At the rev-vdW-DF2//r2SCAN+rVV10 level, the etch step (*Si)3SiF + H2O(g) → (*Si)2SiF(OH) + *SiH (H2O breaking the Si-Si back bond) on F-covered Si(111) with one adatom bound to each topmost Si (A_cell = 1.15 nm²) (remark: not checked against measurements) shows an adsorption energy before reaction (negative if bound) of -0.22 eV and a reaction energy (from the separated reactants to the product) of -0.23 eV. According to PBE0-D3(BJ)//ωB97X-D3(BJ), dissociative electron capture by gaseous CH₂FCF₃ to give CF₃CHF + H⁻ (parent molecule: 1,1,1,2-tetrafluoroethane) (remark: not checked against measurements) has a thermochemical threshold energy at 0 K of 3.55 eV.